{"formula": "interstitial H in a stack of a-Al₂O₃ between Mo(110) electrodes, O-enriched by 6.2 per nm²", "case": "at a depth of 3.3 Å into the electrode from interface 1, 8.9×10¹³ cm⁻²", "xc": "r²SCAN", "remark": "one site in one model", "length of the H atom's shortest bond, to Mo [Å]": 1.86, "Bader charge of the H atom [e]": -0.55}